DFT results

compound & space group & case & theory & electron affinity [eV] \\
\hline
α-MgH2 & P4_2/mnm, no. 136 & (001) face, 4.5 Å thick film & PBEsol & 2.05 \\
YAl3N4 & P3m1 & (11-20) surface, 4.9 Å film & PBE & 2.72 \\
indium nitride InN & - & (11-20)-oriented film, ca. 7 Å thick, outermost indium exchanged for scandium & PBE & 2.06 \\
Si5C3Ge2 & C2, no. 5 & (100) face, 15.3 Å thick film & HSE06@PBE & 4.07 \\